Crystal; Case; Theory; Remark; Result
amorphous SiO2 film with TaN(001) top and bottom electrodes and 4.0 × 10¹⁴ cm⁻² of extra oxygen; model's 22 Ta atoms bonded to five N and one O in the electrode in a stack; PBEsol on r2SCAN geometries; "atoms' shifts narrowly missed their lab check; one small model of the interface"; "mean ΔE_B(Ta 4f) (initial state, relative to the electrode-interior mean) 0.40 eV; lowest initial-state Ta 4f chemical shift referenced to the mean peak position inside the electrode 0.08 eV; max. initial-state Ta 4f BE shift vs. the mean BE inside the electrode 0.71 eV"
amorphous Ta2O5 between TiN(001) electrodes with 5.2 more O per nm²; model's 3 Ta atoms bonded to seven O in the amorphous Ta2O5 in a stack; PBEsol on r2SCAN geometries; "atoms' shifts narrowly missed their lab check; one small model of the interface; the shift's zero is unsure by a few tenths of an eV"; "site-averaged initial-state Ta 4f XPS shift relative to the mean line 3 to 5.5 Å away from the metal in amorphous Ta2O5 0.48 eV; minimum Ta 4f initial-state CLS with respect to the average line position 3–5.5 Å from the metal in a-Ta2O5 0.42 eV; maximum initial-state Ta 4f core-level shift relative to the mean line in amorphous Ta2O5 3 to 5.5 Å from the metal 0.52 eV"
amorphous Al2O3 between TaN(001) electrodes with 4.8 more O per nm²; model's 24 Ta atoms bonded to five N and one O in the electrode in a stack; PBEsol on r2SCAN geometries; "atoms' shifts narrowly missed their lab check; one small model of the interface; the stack has a lower, rebuilt form"; "mean ΔE_B(Ta 4f) (initial state, relative to the electrode-interior mean) 0.31 eV; lowest initial-state Ta 4f chemical shift referenced to the mean peak position inside the electrode -0.08 eV; max. initial-state Ta 4f BE shift vs. the mean BE inside the electrode 0.70 eV"